DFT results

Calculations on A15 V3Sb with r2SCAN yield a Drude plasma frequency of 1.8 eV, an rms Fermi velocity √⟨v_F²⟩ of 0.20 ×10⁶ m/s, a spin-summed density of states at the Fermi energy of 0.46 per eV per atom, an electron-phonon coupling strength of 0.47, a transport EPC parameter of 0.44 and an energy below which phonons contribute 50% of the transport coupling constant λ_tr of 29 meV.

With r2SCAN, we obtain for SrBiNbO6 (#163) a max. polar LO freq. of 644 cm⁻¹.

Calculations on AgZnGaS3 (#8) with r2SCAN yield an average on-site IFC (Ag) of 50 N/m, an average on-site IFC (Zn) of 108 N/m, an average on-site IFC (Ga) of 176 N/m and an average on-site IFC (S) of 151 N/m.

With r²SCAN+U, we obtain for FeCrTeO6 (P42nm) a distance between the nearest tellurium and oxygen atoms of 1.92 Å, a distance between the nearest chromium and oxygen atoms of 1.98 Å and a distance between the nearest iron and oxygen atoms of 1.99 Å.